Relaxed structures from a DFT study of Mg on Si's site at the Si core of the Frank partial of vacancy type in SiC (P63mc)

They can include metastable forms and reference structures, such as a clean host or a free molecule. Learned potentials proposed many of the starting structures, and made any amorphous part.

The defect in the dipole's cell (C360MgSi359, charge +2), relaxed in r2SCAN:
720
Lattice="15.9459 -19.0004 0.0069 16.0182 19.0004 0.1043 0 0 12.3107" pbc="T T T"
C 15.934 -9.077 0.032
Si 19.471 -8.442 0.045
C 14.191 -6.492 0.046
Si 24.803 -8.038 0.066
C 19.475 -6.554 0.061
Si 15.975 -5.935 0.059
Si 21.228 -5.88 0.068
C 16.021 -4.064 0.086
C 21.235 -4.014 0.083
C 10.708 -3.707 0.061
Si 17.779 -3.445 0.088
Si 22.968 -3.354 0.098
Si 12.544 -3.336 0.089
Si 28.21 -2.331 0.094
C 17.854 -1.568 0.113
C 23.065 -1.482 0.138
Si 16.115 -0.938 0.128
Si 21.293 -0.948 0.111
C 16.13 0.929 0.146
C 21.233 0.896 0.079
Si 19.504 1.552 0.101
C 8.993 2.868 0.115
C 24.693 3.136 0.127
C 14.295 3.411 0.14
C 19.488 3.42 0.101
Si 10.735 3.749 0.143
Si 21.236 3.999 0.091
Si 16.028 4.058 0.121
C 10.692 5.608 0.108
Si 7.123 5.749 0.065
C 16.012 5.93 0.103
Si 12.458 6.377 0.107
Si 17.768 6.573 0.094
C 7.131 7.658 0.064
C 12.47 8.256 0.092
C 17.771 8.462 0.082
Si 10.663 8.686 0.085
Si 15.993 9.078 0.085
C 10.667 10.572 0.069
C 12.687 -1.511 0.162
Si 10.978 -0.867 0.218
C 28.196 -0.401 0.197
Si 14.388 1.552 0.177
C 11.045 0.921 0.276
Si 9.225 1.027 0.39
Si 24.311 1.369 0.373
Si 6.366 0.232 1.227
C 8.001 -3.317 1.409
Si 4.469 -2.306 1.43
C 4.506 -0.357 1.358
C 16.793 -16.757 1.49
C 18.624 -14.202 1.528
C 13.234 -14.044 1.521
Si 15.038 -13.491 1.527
C 15.042 -11.574 1.549
C 9.728 -11.088 1.534
Si 13.287 -10.825 1.544
C 7.947 -8.38 1.509
Si 11.514 -8.145 1.544
C 6.168 -5.673 1.483
Si 7.973 -5.221 1.467
C 2.641 -2.905 1.463
Si 0.819 0.317 1.461
C 6.357 2.287 1.482
Si 2.677 2.877 1.481
Si 20.413 -13.518 1.551
C 20.405 -11.588 1.575
Si 18.611 -11 1.564
C 18.598 -9.1 1.579
C 13.264 -8.935 1.56
C 23.928 -8.745 1.603
Si 16.829 -8.461 1.575
Si 22.12 -8.312 1.595
C 16.84 -6.572 1.595
C 22.119 -6.442 1.605
C 11.517 -6.266 1.557
Si 18.603 -5.945 1.602
Si 13.335 -5.833 1.586
Si 23.87 -5.73 1.612
C 18.636 -4.069 1.622
C 13.392 -3.985 1.624
C 23.849 -3.909 1.62
Si 15.171 -3.421 1.629
Si 20.38 -3.416 1.625
Si 9.818 -3.009 1.603
Si 25.503 -2.993 1.61
C 29.14 -2.975 1.62
Si 24.209 -1.149 1.613
C 30.944 -0.317 1.602
C 25.353 0.396 1.588
Si 27.308 0.466 1.585
Si 22.157 1.544 1.552
C 27.379 2.503 1.605
Si 29.206 3.02 1.605
Si 8.043 3.311 1.629
C 22.074 3.384 1.632
Si 23.853 3.839 1.63
Si 18.635 4.059 1.644
C 8.034 5.222 1.616
C 23.926 5.667 1.64
C 13.374 5.843 1.649
C 18.642 5.931 1.633
Si 25.749 6.025 1.625
Si 9.781 6.1 1.64
Si 15.125 6.538 1.641
Si 20.41 6.516 1.625
C 9.801 7.986 1.626
Si 7.986 8.374 1.605
C 15.126 8.423 1.627
C 20.419 8.393 1.618
Si 23.994 8.739 1.623
Si 13.331 8.942 1.627
Si 18.655 9.079 1.619
C 13.323 10.843 1.614
C 18.646 10.975 1.609
Si 11.515 11.302 1.606
Si 22.204 11.421 1.607
Si 16.863 11.629 1.61
C 11.501 13.225 1.599
C 16.851 13.55 1.599
Si 13.237 14.074 1.609
Si 18.648 14.171 1.588
Si 14.998 16.739 1.594
C 15.265 -1.556 1.664
C 20.462 -1.547 1.653
Si 13.54 -0.915 1.698
Si 18.707 -0.944 1.653
C 13.568 0.927 1.726
C 18.716 0.926 1.664
Si 16.961 1.564 1.68
C 11.681 3.324 1.692
C 16.897 3.438 1.66
Si 13.409 3.992 1.676
C 9.95 -1.177 1.787
Si 11.828 1.51 1.788
C 8.767 -0.067 2.04
C 7.29 -0.56 2.612
Si 7.187 -2.509 2.904
Si 3.589 0.305 2.933
C 14.058 -16.698 3.041
Si 15.894 -16.1 3.034
Si 8.849 -7.843 3.048
C 8.833 -5.948 3.024
Si 5.319 -4.946 3.015
C 5.354 -3.003 2.977
C 1.748 -0.329 2.982
C 3.598 2.237 3.01
Si 5.415 2.91 3.031
C 15.919 -14.176 3.061
Si 17.722 -13.557 3.07
Si 12.385 -13.309 3.061
C 17.719 -11.64 3.097
C 12.376 -11.397 3.079
Si 15.945 -10.973 3.091
Si 21.268 -10.887 3.122
Si 10.637 -10.563 3.073
C 15.935 -9.078 3.108
C 21.254 -8.998 3.129
C 10.601 -8.677 3.078
Si 14.177 -8.369 3.102
Si 19.473 -8.44 3.123
Si 24.805 -8.049 3.146
C 14.191 -6.492 3.123
C 19.479 -6.55 3.139
C 24.808 -6.178 3.148
Si 15.975 -5.935 3.136
Si 21.233 -5.877 3.143
Si 10.66 -5.569 3.095
Si 26.528 -5.274 3.149
C 10.708 -3.707 3.138
Si 28.188 -2.357 3.145
Si 30.006 0.347 3.131
Si 24.82 1.228 3.141
Si 26.585 3.312 3.142
C 5.389 4.873 3.082
Si 7.123 5.748 3.143
C 7.131 7.657 3.143
C 10.67 10.567 3.149
C 21.306 10.85 3.147
Si 19.541 11.588 3.145
C 14.161 13.478 3.146
C 19.536 13.505 3.129
Si 15.943 14.176 3.138
C 15.926 16.106 3.128
Si 17.75 16.745 3.107
C 16.02 -4.063 3.162
C 21.25 -4.004 3.155
Si 17.778 -3.444 3.161
Si 12.544 -3.336 3.167
Si 22.991 -3.341 3.152
C 26.498 -3.332 3.151
C 17.849 -1.569 3.18
C 12.686 -1.511 3.24
C 23.16 -1.424 3.156
Si 16.113 -0.938 3.2
Si 21.365 -0.922 3.168
C 28.101 -0.279 3.17
C 16.126 0.928 3.216
C 21.397 0.927 3.178
Si 19.58 1.562 3.189
C 8.993 2.868 3.193
C 24.649 3.032 3.159
C 14.295 3.411 3.217
C 19.492 3.425 3.184
Si 10.735 3.749 3.22
Si 21.231 4.012 3.174
Si 16.029 4.059 3.199
C 26.583 5.225 3.162
C 10.692 5.608 3.186
C 16.012 5.93 3.181
C 21.273 5.863 3.167
Si 12.459 6.376 3.185
Si 23.064 6.358 3.163
Si 17.768 6.573 3.172
C 23.075 8.219 3.161
C 12.472 8.254 3.169
C 17.772 8.462 3.161
Si 10.665 8.682 3.163
Si 21.319 8.966 3.157
Si 15.994 9.076 3.163
C 15.981 10.976 3.151
Si 14.182 11.543 3.152
Si 10.977 -0.867 3.295
Si 14.387 1.552 3.251
C 11.045 0.921 3.353
Si 9.225 1.027 3.467
Si 6.368 0.232 4.304
C 4.51 -0.357 4.436
Si 7.973 -5.221 4.545
C 8.002 -3.317 4.487
C 2.645 -2.906 4.54
Si 4.472 -2.306 4.507
Si 0.833 0.321 4.53
C 16.8 -16.755 4.568
C 18.625 -14.201 4.606
C 13.236 -14.046 4.599
Si 15.041 -13.49 4.602
Si 20.415 -13.517 4.629
C 15.041 -11.575 4.625
C 9.732 -11.102 4.608
Si 18.611 -10.999 4.641
Si 13.286 -10.828 4.621
C 13.264 -8.937 4.634
C 7.948 -8.382 4.587
Si 11.515 -8.145 4.62
C 11.518 -6.265 4.634
C 6.169 -5.673 4.561
C 6.358 2.287 4.56
Si 2.683 2.879 4.559
C 20.405 -11.587 4.654
C 18.598 -9.1 4.656
C 23.928 -8.745 4.684
Si 16.829 -8.462 4.652
Si 22.12 -8.312 4.672
C 16.839 -6.572 4.672
C 22.118 -6.441 4.681
Si 18.603 -5.945 4.678
Si 13.335 -5.833 4.663
Si 23.869 -5.729 4.681
C 18.635 -4.069 4.694
C 13.392 -3.984 4.701
C 23.849 -3.908 4.684
Si 15.171 -3.421 4.705
Si 20.379 -3.416 4.688
Si 9.818 -3.009 4.681
Si 25.5 -2.991 4.687
C 29.132 -2.949 4.682
C 15.265 -1.556 4.739
C 20.46 -1.547 4.683
Si 24.205 -1.148 4.698
Si 18.705 -0.943 4.707
C 30.936 -0.317 4.659
C 25.333 0.408 4.713
Si 27.271 0.518 4.686
C 18.713 0.927 4.718
Si 16.959 1.564 4.742
C 27.383 2.506 4.688
Si 29.216 3.026 4.682
Si 8.043 3.311 4.707
C 16.895 3.438 4.737
C 22.073 3.383 4.715
Si 23.854 3.83 4.695
Si 18.633 4.059 4.725
C 8.034 5.222 4.694
C 23.928 5.659 4.687
C 13.374 5.843 4.727
C 18.641 5.931 4.713
Si 25.752 6.005 4.707
Si 9.781 6.1 4.718
Si 15.125 6.537 4.719
Si 20.408 6.516 4.707
C 9.801 7.986 4.704
Si 7.986 8.374 4.685
C 15.126 8.422 4.705
C 20.419 8.393 4.698
Si 23.995 8.735 4.699
Si 13.331 8.94 4.705
Si 18.655 9.079 4.698
C 13.322 10.839 4.692
C 18.647 10.974 4.687
Si 11.514 11.3 4.691
Si 22.204 11.42 4.685
Si 16.864 11.628 4.687
C 11.499 13.227 4.689
C 16.854 13.548 4.676
Si 13.236 14.07 4.68
Si 18.65 14.17 4.666
Si 15.002 16.737 4.664
Si 13.54 -0.915 4.774
C 13.568 0.927 4.801
Si 22.146 1.543 4.806
C 11.681 3.324 4.77
Si 13.409 3.992 4.754
C 9.95 -1.177 4.864
Si 11.828 1.51 4.865
C 8.768 -0.067 5.118
C 7.29 -0.56 5.69
Si 7.188 -2.509 5.982
Si 3.591 0.306 6.009
Si 24.292 1.358 5.952
C 14.064 -16.694 6.118
Si 15.906 -16.093 6.115
C 15.921 -14.174 6.139
Si 17.724 -13.555 6.148
Si 12.386 -13.299 6.139
Si 10.64 -10.562 6.147
Si 8.849 -7.843 6.125
C 8.834 -5.948 6.102
Si 5.319 -4.946 6.093
C 5.355 -3.003 6.056
C 1.749 -0.328 6.056
C 3.599 2.238 6.089
Si 5.416 2.91 6.109
C 17.719 -11.639 6.174
C 12.383 -11.391 6.158
Si 15.944 -10.974 6.169
Si 21.268 -10.885 6.201
C 15.934 -9.08 6.185
C 21.254 -8.994 6.208
C 10.602 -8.677 6.153
Si 14.177 -8.37 6.178
Si 19.472 -8.441 6.201
Si 24.802 -8.039 6.226
C 19.475 -6.553 6.216
C 14.191 -6.492 6.199
C 24.805 -6.162 6.226
Si 15.975 -5.935 6.212
Si 21.227 -5.88 6.219
Si 10.661 -5.569 6.172
Si 26.521 -5.255 6.237
C 16.021 -4.063 6.238
C 21.233 -4.013 6.227
C 10.708 -3.707 6.216
Si 17.779 -3.445 6.235
Si 22.965 -3.352 6.207
Si 12.544 -3.336 6.244
C 26.487 -3.293 6.24
Si 28.197 -2.375 6.221
C 17.853 -1.568 6.248
C 23.064 -1.478 6.178
Si 21.289 -0.947 6.225
C 28.119 -0.286 6.184
Si 30.072 0.36 6.2
C 24.698 3.121 6.2
Si 26.546 3.313 6.213
C 5.39 4.874 6.16
C 26.604 5.233 6.241
Si 7.124 5.749 6.221
Si 23.067 6.345 6.233
C 7.131 7.658 6.221
C 23.076 8.21 6.234
C 12.47 8.256 6.247
C 17.772 8.461 6.239
Si 10.663 8.685 6.242
Si 21.32 8.963 6.235
Si 15.993 9.076 6.241
C 10.667 10.571 6.229
C 21.307 10.848 6.225
C 15.981 10.976 6.229
Si 14.183 11.543 6.227
Si 19.542 11.587 6.223
C 14.163 13.478 6.216
C 19.536 13.505 6.208
Si 15.945 14.175 6.212
C 15.928 16.107 6.199
Si 17.752 16.745 6.182
C 12.687 -1.511 6.317
Si 16.115 -0.937 6.273
C 16.128 0.93 6.288
C 21.223 0.895 6.276
Si 14.387 1.552 6.326
Si 19.498 1.553 6.277
C 8.993 2.868 6.27
C 14.294 3.411 6.295
C 19.485 3.42 6.267
Si 10.735 3.749 6.298
Si 21.233 3.999 6.255
Si 16.028 4.058 6.277
C 10.691 5.608 6.264
C 16.011 5.93 6.26
C 21.274 5.852 6.25
Si 12.458 6.377 6.263
Si 17.768 6.573 6.251
Si 10.978 -0.867 6.373
C 11.045 0.921 6.43
Si 9.225 1.027 6.545
Si 6.367 0.232 7.383
C 4.507 -0.357 7.514
C 16.798 -16.755 7.649
C 6.169 -5.673 7.639
Si 7.973 -5.221 7.623
C 8.002 -3.317 7.565
C 2.642 -2.904 7.618
Si 4.47 -2.305 7.585
Si 0.838 0.32 7.609
C 6.358 2.287 7.638
Si 2.682 2.879 7.639
C 18.625 -14.2 7.684
C 13.23 -14.047 7.678
Si 15.043 -13.492 7.684
Si 20.415 -13.517 7.707
C 15.041 -11.577 7.704
C 20.405 -11.586 7.731
C 9.729 -11.09 7.68
Si 18.61 -11 7.719
Si 13.289 -10.821 7.699
C 18.597 -9.101 7.734
C 13.265 -8.933 7.711
Si 16.827 -8.463 7.73
C 7.946 -8.384 7.664
Si 22.123 -8.302 7.749
Si 11.514 -8.145 7.698
C 16.836 -6.574 7.749
C 11.517 -6.265 7.711
Si 13.335 -5.833 7.74
C 29.148 -2.975 7.743
C 30.955 -0.314 7.738
C 23.961 0.752 7.724
Si 23.874 3.829 7.742
Si 18.649 14.171 7.744
Si 15.008 16.735 7.738
C 23.928 -8.739 7.762
C 22.124 -6.425 7.758
Si 18.599 -5.949 7.756
Si 23.877 -5.692 7.759
C 18.627 -4.074 7.773
C 13.393 -3.984 7.778
C 23.853 -3.85 7.759
Si 15.173 -3.421 7.782
Si 20.37 -3.429 7.769
Si 9.819 -3.009 7.758
Si 25.486 -2.866 7.767
C 15.269 -1.555 7.815
C 20.436 -1.563 7.77
Si 23.926 -1.093 7.773
Si 18.687 -0.949 7.791
Si 27.651 0.549 7.755
C 18.674 0.92 7.814
Si 22.082 1.47 7.792
Si 16.938 1.562 7.831
C 27.351 2.474 7.77
Si 29.231 3.03 7.771
Si 8.044 3.311 7.785
C 11.68 3.324 7.847
C 22.106 3.319 7.783
C 16.892 3.438 7.818
Si 13.408 3.993 7.831
Si 18.631 4.06 7.804
C 8.034 5.222 7.772
C 23.928 5.657 7.766
C 13.373 5.844 7.805
C 18.641 5.93 7.792
Si 25.755 6.023 7.772
Si 9.78 6.101 7.796
Si 15.123 6.538 7.796
Si 20.411 6.511 7.786
C 9.8 7.987 7.782
Si 7.985 8.378 7.763
C 15.124 8.424 7.783
C 20.421 8.389 7.777
Si 23.994 8.733 7.775
Si 13.329 8.944 7.783
Si 18.656 9.078 7.776
C 13.321 10.846 7.77
C 18.647 10.974 7.764
Si 11.512 11.308 7.768
Si 22.205 11.42 7.762
Si 16.864 11.629 7.765
C 11.499 13.236 7.765
C 16.852 13.549 7.753
Si 13.241 14.068 7.752
C 9.951 -1.177 7.942
Si 13.542 -0.915 7.851
C 13.568 0.927 7.878
Si 11.828 1.51 7.942
C 8.769 -0.067 8.195
C 7.29 -0.56 8.768
C 5.354 -3.003 9.133
Si 7.187 -2.509 9.06
C 1.743 -0.328 9.139
Si 3.587 0.305 9.089
C 14.044 -16.7 9.204
Si 15.891 -16.098 9.199
C 15.918 -14.176 9.218
Si 17.722 -13.557 9.227
Si 12.388 -13.285 9.224
C 12.386 -11.379 9.235
Si 15.946 -10.972 9.248
Si 10.639 -10.562 9.224
C 10.601 -8.676 9.231
Si 8.848 -7.844 9.202
C 8.834 -5.949 9.179
Si 5.319 -4.945 9.171
C 28.224 -0.393 9.165
C 3.598 2.238 9.168
Si 5.415 2.91 9.187
C 5.389 4.873 9.238
C 17.719 -11.64 9.251
Si 21.268 -10.883 9.278
C 15.933 -9.078 9.262
C 21.255 -8.99 9.284
Si 14.177 -8.368 9.257
Si 19.47 -8.443 9.279
Si 24.8 -8.028 9.302
C 19.471 -6.558 9.294
C 14.19 -6.491 9.277
C 24.801 -6.144 9.302
Si 15.974 -5.936 9.291
Si 21.222 -5.886 9.299
Si 10.661 -5.57 9.25
Si 26.517 -5.23 9.304
C 16.019 -4.064 9.317
C 21.222 -4.029 9.31
C 10.709 -3.707 9.293
Si 17.776 -3.448 9.317
Si 22.95 -3.374 9.31
Si 12.546 -3.336 9.322
C 26.481 -3.252 9.3
Si 28.221 -2.351 9.27
C 17.85 -1.573 9.336
C 22.995 -1.537 9.315
Si 21.259 -0.97 9.324
Si 30.046 0.339 9.296
C 21.268 0.885 9.333
Si 19.508 1.549 9.344
Si 24.457 1.451 9.316
C 8.993 2.868 9.348
C 24.69 3.189 9.312
C 19.497 3.416 9.339
Si 26.564 3.382 9.337
Si 21.253 3.979 9.328
C 26.598 5.28 9.297
C 10.691 5.609 9.342
Si 7.123 5.75 9.299
C 21.282 5.836 9.321
C 16.01 5.931 9.337
Si 23.073 6.339 9.316
Si 12.457 6.378 9.341
Si 17.766 6.574 9.328
C 7.13 7.659 9.298
C 23.078 8.206 9.314
C 12.468 8.259 9.325
C 17.77 8.463 9.316
Si 10.661 8.688 9.319
Si 21.322 8.962 9.312
Si 15.992 9.078 9.318
C 10.663 10.576 9.305
C 21.308 10.848 9.302
C 15.98 10.979 9.307
Si 14.181 11.55 9.307
Si 19.542 11.587 9.301
C 14.16 13.487 9.297
C 19.536 13.505 9.285
Si 15.943 14.179 9.291
C 15.924 16.109 9.28
Si 17.748 16.746 9.262
C 12.69 -1.51 9.395
Si 16.111 -0.939 9.356
C 16.112 0.927 9.373
Si 14.379 1.552 9.407
C 14.291 3.411 9.373
Si 10.735 3.749 9.376
Si 16.024 4.06 9.355
Si 10.98 -0.867 9.451
C 11.047 0.921 9.509
Si 9.227 1.027 9.623
Si 6.366 0.232 10.46
C 8.002 -3.317 10.642
C 4.506 -0.357 10.592
C 16.793 -16.758 10.726
C 7.946 -8.384 10.742
C 6.169 -5.673 10.716
Si 7.973 -5.221 10.7
C 2.641 -2.905 10.696
Si 4.469 -2.306 10.663
Si 0.819 0.318 10.693
C 6.357 2.287 10.716
Si 2.677 2.877 10.716
C 18.623 -14.201 10.761
C 13.243 -14.025 10.756
Si 15.04 -13.484 10.763
Si 20.413 -13.518 10.784
C 15.046 -11.569 10.782
C 20.404 -11.587 10.808
C 9.73 -11.09 10.762
Si 18.61 -11.001 10.798
Si 13.291 -10.819 10.778
C 18.596 -9.102 10.812
C 13.265 -8.931 10.79
C 23.929 -8.739 10.836
Si 16.827 -8.463 10.808
Si 22.123 -8.301 10.829
Si 11.514 -8.145 10.776
C 16.836 -6.574 10.828
C 22.125 -6.425 10.838
C 11.517 -6.265 10.789
Si 18.599 -5.949 10.835
Si 13.335 -5.833 10.819
Si 23.879 -5.691 10.847
Si 9.819 -3.009 10.836
C 29.132 -2.943 10.836
C 30.932 -0.321 10.832
C 8.034 5.222 10.849
Si 7.985 8.378 10.838
C 20.421 8.389 10.85
C 13.32 10.847 10.847
C 18.647 10.974 10.842
Si 11.513 11.311 10.839
Si 22.204 11.42 10.84
Si 16.864 11.63 10.843
C 11.498 13.239 10.829
C 16.851 13.551 10.832
Si 13.233 14.089 10.835
Si 18.648 14.171 10.822
Si 14.996 16.739 10.822
C 18.627 -4.074 10.854
C 13.393 -3.984 10.857
C 23.859 -3.849 10.855
Si 15.173 -3.421 10.862
Si 20.371 -3.43 10.856
Si 25.5 -2.868 10.85
C 15.269 -1.556 10.898
C 20.436 -1.563 10.878
Si 23.928 -1.097 10.856
Si 13.542 -0.915 10.932
Si 18.687 -0.949 10.881
Mg 27.312 0.53 10.851
C 23.979 0.749 10.916
C 18.676 0.92 10.88
Si 22.085 1.472 10.867
Si 16.939 1.562 10.902
C 27.319 2.685 10.851
Si 29.166 3.037 10.854
Si 8.043 3.311 10.862
C 11.68 3.324 10.925
C 22.107 3.319 10.87
C 16.893 3.438 10.891
Si 23.875 3.831 10.895
Si 13.408 3.993 10.91
Si 18.633 4.059 10.876
C 23.928 5.659 10.865
C 13.373 5.844 10.882
C 18.642 5.93 10.865
Si 25.756 6.022 10.862
Si 9.78 6.101 10.873
Si 15.123 6.539 10.874
Si 20.412 6.511 10.857
C 9.8 7.987 10.859
C 15.124 8.424 10.86
Si 23.995 8.733 10.854
Si 13.329 8.945 10.861
Si 18.656 9.078 10.852
C 9.951 -1.177 11.02
C 13.569 0.927 10.961
Si 11.828 1.509 11.023
C 8.768 -0.068 11.273
C 7.29 -0.56 11.845
Si 7.187 -2.509 12.137
Si 5.318 -4.945 12.248
C 5.354 -3.003 12.211
C 1.74 -0.329 12.217
Si 3.584 0.305 12.166
C 3.597 2.237 12.244
C 14.037 -16.709 12.271
Si 15.878 -16.106 12.269
C 15.916 -14.179 12.295
Si 17.719 -13.56 12.305
Si 12.385 -13.288 12.297
C 17.719 -11.641 12.33
C 12.385 -11.38 12.312
Si 15.946 -10.971 12.326
Si 10.64 -10.561 12.305
C 10.6 -8.676 12.31
Si 14.177 -8.369 12.336
Si 8.848 -7.843 12.28
C 8.833 -5.948 12.256
Si 10.66 -5.57 12.328
Si 5.414 2.909 12.264
C 5.389 4.873 12.315
Si 17.745 16.746 12.34
Si 21.268 -10.885 12.354
C 21.254 -8.994 12.36
C 24.806 -6.162 12.379
Si 26.524 -5.249 12.375
C 26.495 -3.297 12.374
Si 29.985 0.312 12.389
Si 26.547 3.364 12.392
C 26.593 5.277 12.412
C 21.275 5.852 12.393
Si 23.068 6.348 12.401
C 23.077 8.212 12.395
Si 21.321 8.963 12.389
C 21.307 10.849 12.38
C 15.979 10.979 12.384
Si 14.181 11.55 12.383
Si 19.542 11.588 12.378
C 14.157 13.488 12.375
C 19.535 13.505 12.363
Si 15.94 14.18 12.37
C 15.921 16.108 12.36
